Formula, Symmetry, Functional, Volume per atom [Å³ per atom]
RuTi4Al5, P4/mmm, r²SCAN, 15.6
In6Se5, C2/m, HSE, 26.5